Calculated properties

r2SCAN with HSE06 band edges gives C replacing Ga in corundum-type gallium(III) oxide (remark: this method missed its lab check) a most positive stable charge state of 1 e and a lowest charge state that is stable of 0.00 e.

HSE06 gives a Cl interstitial defect in anosovite-type tantalum(V) nitride (remark: a lower state may be missing; this method missed its lab check) a most positive stable charge state of 1 e and a lowest charge state that is stable of -1 e.

HSE06 gives a C interstitial defect in indium antimonide-I (remark: a lower state may be missing; a further charge may be stable; this method missed its lab check) a most positive stable charge state of 1 e and a lowest charge state that is stable of 0.00 e.

r2SCAN+rVV10 with HSE06 band edges gives As replacing Ga in zinc blende gallium antimonide in F-43m (remark: a further charge may be stable; a charge may not be stable) a most positive stable charge state of 2 e.

r2SCAN+rVV10 with HSE06 band edges predicts that F replacing S in wurtzite cadmium sulphide (remark: this method missed its lab check) has a most positive stable charge state of 1 e and a lowest charge state that is stable of -1 e.

r2SCAN+rVV10 with HSE06 band edges predicts that Cl on S's site in Ge4Se3S in P-1 (an ordered alloy) (remark: a further charge may be stable; this method missed its lab check) has a most positive stable charge state of 1 e and a lowest charge state that is stable of 0.00 e.

r2SCAN with HSE06 band edges predicts that Sn replacing Si in low quartz (silica) has a most positive stable charge state of 1 e and a lowest charge state that is stable of -2 e.

r2SCAN with HSE06 band edges gives C replacing Ba in rhombohedral BTO (remark: a further charge may be stable) a most positive stable charge state of 2 e and a lowest charge state that is stable of 0.00 e.

r2SCAN with HSE06 band edges predicts that Si replacing O in PZT 50/50 (Pb2ZrTiO6) in R3m (Wyckoff position 9b, coordinated by 1 Ti and 1 Zr at 2.05 Å on average) (remark: a further charge may be stable) has a most positive stable charge state of 4 e and a lowest charge state that is stable of -2 e.

r2SCAN with HSE06 band edges predicts that Zn replacing Ge in GeSi3 in P-4m2 (ordered phase of the alloy) (remark: a further charge may be stable; this method missed its lab check) has a most positive stable charge state of 0.00 e and a lowest charge state that is stable of -2 e.

r2SCAN with HSE06 band edges gives Sn on C's site in 4H-SiC in P63mc (on the 2b site with 4 Si neighbours at a mean 1.88 Å) (remark: a charge may not be stable) a most positive stable charge state of 3 e.

r2SCAN with HSE06 band edges gives Sn on Al's site in Al7BN8 in Cm (an ordered alloy, on the 4b site with 4 N neighbours at a mean 1.90 Å) (remark: this method missed its lab check) a most positive stable charge state of 1 e and a lowest charge state that is stable of -1 e.

HSE06 predicts that Sb replacing Ge in cristobalite-like germanium diselenide in I-42d (remark: this method missed its lab check) has a most positive stable charge state of 1 e and a lowest charge state that is stable of -1 e.

r2SCAN with HSE06 band edges predicts that La replacing Mg in MgZn7Se8 in F-43m (ordered phase of the alloy) (remark: this method missed its lab check) has a most positive stable charge state of 1 e and a lowest charge state that is stable of 0.00 e.

r2SCAN with HSE06 band edges predicts that F replacing O in wurtzite zinc oxide (remark: a further charge may be stable; this method missed its lab check) has a most positive stable charge state of 1 e and a lowest charge state that is stable of 0.00 e.

DD-RSH-CAM gives a N interstitial defect in indium gallium zinc oxide (ZnInGaO4) in R3m (remark: a lower state may be missing; a further charge may be stable; this method missed its lab check) a most positive stable charge state of 3 e and a lowest charge state that is stable of 0.00 e.